GaIrNb in P-6m2 / r²SCAN / interband ε_2 at 3 eV 20 / interband ε_2 at 5 eV 17
BiSc6Sn2Te3 in C2/m / r2SCAN+rVV10 / interband ε_2 at 0.5 eV 4.0 / interband ε_2 at 0.75 eV 11 / interband ε_2 at 1 eV 14 / interband ε_2 at 1.25 eV 15 / interband ε_2 at 1.5 eV 17 / interband ε_2 at 2 eV 13
Cu15Pd2Y2 in R-3m / r²SCAN / interband ε_2 at 3 eV 11 / interband ε_2 at 5 eV 4.6
Sc4NSe2S in P2/m / r²SCAN / interband ε_2 at 3 eV 4.4 / interband ε_2 at 5 eV 8.0
Al3CuPt4Sr2 in P-4m2 / r²SCAN / interband ε_2 at 0.5 eV 72 / interband ε_2 at 0.75 eV 53 / interband ε_2 at 1 eV 38 / interband ε_2 at 1.25 eV 25 / interband ε_2 at 1.5 eV 19 / interband ε_2 at 2 eV 14
F2NiSn2Te2 in P-4m2 / r²SCAN / interband ε_2 at 0.5 eV 19 / interband ε_2 at 0.75 eV 5.2 / interband ε_2 at 1 eV 1.9 / interband ε_2 at 1.25 eV 1.6 / interband ε_2 at 1.5 eV 4.3 / interband ε_2 at 2 eV 11
Ge4La2LiSi2 in Cmmm / r²SCAN / interband ε_2 at 3 eV 13 / interband ε_2 at 5 eV 7.7
CuSe2 in C2/m / r²SCAN / interband ε_2 at 0.5 eV 26 / interband ε_2 at 0.75 eV 9.6 / interband ε_2 at 1 eV 4.0 / interband ε_2 at 1.25 eV 5.0 / interband ε_2 at 1.5 eV 6.4 / interband ε_2 at 2 eV 8.1